Calculated properties

| crystal | space group | system | method | remark | result |
|---|---|---|---|---|---|
| fully OH-covered Si-face 4H-SiC(0001) surface (one OH on each surface Si) | - | band of the Si-O stretch of OH bonded to Si (the lower in wavenumber of 2 such; 8 modes per cell) at the reacting site before the step O-H* + MoO2Cl2 → O-MoO2Cl* + HCl, in-plane cell area of 1.0 nm² | rev-vdW-DF2 | an idealized termination | mean bond distance of the stretching bonds 1.670 angstrom |
| TaN (tantalum nitride) | No. 187 | Br_i diffusion, in its stable configuration Br displaces N and occupies its site, along [001], where diffusion is fastest | RPBE + harmonic transition-state theory on rescaled r²SCAN geometries and vibrations | not checked against measurements; the small cell strains the interstitial, raising its energy; the small cell strains the saddle, raising its energy; a lower path may have been missed; most of the impurity would be trapped at vacancies, so a measured diffusivity would be lower; reaching this path from the most stable site may cost more | log10 of the diffusion coefficient in m²/s at 100 °C -72.2; log10 of the diffusion coefficient in m²/s at 400 °C -43.3; log10 of the diffusion coefficient in m²/s at 800 °C -29.8; diffusion activation energy Q (from the slope of the Arrhenius plot at 400 °C) 4.81 eV; log₁₀ of the diffusivity prefactor in m²/s at 400 °C -7.2 |
| zincite (zinc oxide) | - | Br dopant on an O site (Br_O), charge state +1, free-carrier scattering neglected, defect concentration 1 × 10²⁰ cm⁻³ | PBEsol (partly with r²SCAN force constants) + T-matrix and Boltzmann transport | the same calculation in r2SCAN missed its lab check on dopants that give free carriers; the defect's scattering is probably a little low | mean phonon-defect scattering rate at 1.5 THz (force-constant perturbation only) 2.4 ns⁻¹; mean phonon-defect scattering rate at 2 THz (force-constant perturbation only) 27 ns⁻¹; mean phonon-defect scattering rate at 3 THz (force-constant perturbation only) 56 ns⁻¹; mean phonon-defect scattering rate at 4 THz (force-constant perturbation only) 46 ns⁻¹ |
| a bilayer of BiTeBr (Te-Bi-Br from the bottom) in AbC BaC stacking | - | sites lettered from the bottom, anions in capitals | rev-vdW-DF2 | not checked against measurements | valence band edge referenced to the upper vacuum level -6.680 eV |
| SiH3SiHSiH3 on Ru/Si-terminated CsCl-type RuSi(110) precovered with 12.3 O atoms per square nanometre | - | in-plane cell area 0.97 nm² | rev-vdW-DF2 | this method missed its lab check on clean surfaces; the surface itself rearranges; the layer rearranges into a lower form than its reference; the search may have missed a lower arrangement of the layer; may include a further rebuilding of the surface | formation energy with SiH4(g) and H2(g) as reference states -0.77 eV |
| lone Bi adatom at a square-microfaceted A step on Os(0001) | - | - | r²SCAN+rVV10 | this method missed its lab check on barriers | terrace migration energy for hopping, upper terrace 0.181 eV; Ea for hopping along the step foot 0.588 eV; energy barrier for an adatom at the upper step edge to hop down to the lower terrace 0.158 eV; step-edge (Ehrlich–Schwoebel) barrier for interlayer hopping, descent saddle minus terrace saddle -0.055 eV |
| non-crystalline In-Zn oxide of metal composition In:Zn = 1:1 | - | O atom (bonded to 2 In and 2 Zn; 3.38 Å from the defect) at interstitial H (charge -1; as H on metal; nearest metals Zn at 1.7 Å, Zn at 1.8 Å, Zn at 2.8 Å, Zn at 3.1 Å and In at 3.5 Å) | DFT-r2SCAN | not checked against measurements; a learned potential made the glass; usually not the lowest form at this charge; without the cell's charged background, about 0.2 eV higher per unit of positive charge; with the core hole its sign may differ | initial-state O 1s core-level shift (CLS) from the mean O binding energy in the defect-free film -0.06 eV; change in the atom's initial-state O 1s binding energy on introducing the defect -0.12 eV |
| interstitial H near the HfSiO4/Si(001) interface | - | 4.1 Å into the amorphous HfSiO4 from interface 2, the lower (001) face of Si against HfSiO4, bonded to 1 O at charge +1, bonded to 1 Hf + 1 Si at charge -1 | DFT-r2SCAN | one site in one model; shallow levels aren't counted; includes a wider rearrangement of the stack | thermodynamically stable charge state across the entire band gap of Si 1 e |
| ZB indium phosphide | - | antisite P on the In sublattice neighboring antisite P on the In sublattice (P_In–P_In), charge 0, atom: P with 3 In at 2.52 to 2.53 Å, 2.2 Å from the defect | r²SCAN ΔSCF | such values missed their lab check, which had only other elements; one k-point can split like atoms by about 0.3 eV | EB(P 2p) − EB(P 2p, perfect crystal) -0.58 eV; initial-state contribution to the P 2p core-level shift relative to the perfect crystal -0.56 eV; core-hole screening component of the phosphorus 2p XPS chemical shift vs. the defect-free crystal -0.02 eV |
| reaction Ir(cod)(Cp)* + H* → Ir(cod)* + CpH* on Ir(211) | - | cod: 1,5-cyclooctadiene | rev-vdW-DF2 | the saddle is only one stage's, and another may be higher; the barrier may be far too high, as the path may not begin at the reactant's lowest pose; DFT didn't follow the whole path | r(Ir···C) of the scissile bond in the transition structure 3.69 angstrom; TS C···H distance (bond formation) 1.11 angstrom; imaginary frequency of the transition state (magnitude, rigid slab) 36 cm⁻¹; total net Bader charge of the adsorbed species in the TS geometry 0.02 e; ZPE correction to the forward barrier 0.00 eV |
| monoclinic ZrO2 | P21/c | Ga on Zr's site next to Sc on Zr's site, charge -1, spin 1/2, about C1 symmetry, nucleus: Ga with 6 O at 1.92 to 2.11 Å, part of the defect, 2.11 Å from the atom with the most spin | DFT-HSE06 | this charge is never the stable one; the isotropic part lacks core polarization | ⁶⁹Ga isotropic hyperfine coupling -53.2 MHz; ⁶⁹Ga anisotropic hyperfine parameter b (A∥ = a + 2b) -0.92 MHz |
| MgZnO2(Pmc21):In_Mg 12.5%, 2.6×10²¹ cm⁻³ | - | chemically ordered alloy, periodic neutral impurities, r2SCAN lattice of the undoped host, spin-orbit coupling neglected | LAK on r²SCAN geometries | not checked against measurements | M_rms·V_cell for dopant scattering of electrons (q = 0.96 Å⁻¹, states 1.88 eV from Ec) 140 eV Å³ |
| single zinc adatom at a close-packed step of Rh(100) | - | - | r²SCAN+rVV10 | the program warned about an electronic state; the slab's magnetism may be an artefact | relative energy of the lower-edge step site (terrace = 0) -0.328 eV |
| lone Cr adatom at a square-microfaceted A step on Al(111) | - | - | RPBE | the same calculation in r2SCAN+rVV10 missed its lab check on barriers | terrace migration energy for hopping, upper terrace 0.013 eV; Ea for hopping along the step foot 0.368 eV; energy barrier for an adatom at the upper step edge to hop down to the lower terrace 0.363 eV; step-edge (Ehrlich–Schwoebel) barrier for interlayer hopping, descent saddle minus terrace saddle 0.237 eV; descent saddle-point energy for the exchange mechanism, relative to the upper-edge adsorption site 0.058 eV; Ehrlich-Schwoebel (ES) barrier, exchange mechanism, as descent saddle minus terrace saddle -0.067 eV |
| free sheet of graphene | - | one impact of a neutral 25 eV H atom, incident along the normal, on a line that passes 1.10 Å from C at the top and 1.11 Å from C at the top, slab at 0 K, at the moment of the greatest force on the projectile | DFT-r2SCAN | not checked against measurements; one trajectory, not a mean | potential energy change ΔE_pot from the resting slab and far-off projectile 3.00 eV |
| amorphous In-Ga-Zn-O (In:Ga:Zn = 3:1:1) | - | In atom (bonded to 5 O and 1 H; to 6 O without the defect; 2.29 Å from the defect) at interstitial H (charge -1; as H on metal; nearest metals In at 1.8 Å, In at 2.3 Å, In at 2.7 Å, In at 3.0 Å and Ga at 3.2 Å) | HSE06 on r²SCAN geometries | such values missed their lab check, which had only other elements; a learned potential made the glass; usually not the lowest form at this charge | indium-115 quadrupolar coupling C_Q 280 MHz |